First-principles data

1. Ga5La3O12 [Ia-3d]: Boltzmann equation in r²SCAN mean fractional phonon linewidth at T = 300 K from r²SCAN Boltzmann transport calculations 1.89 %
2. Fe9Ta2Tm [R-3m]: r2SCAN meta-GGA (remark: 4f moments left out) net magnetic moment μ 1.53 μB per atom
3. Ti3W [P21/m], (10-1)-oriented surface: r2SCAN meta-GGA WF 3.63 eV
4. Au2SiTe2Se [Imm2]: r²SCAN+rVV10 incompressibility 61 GPa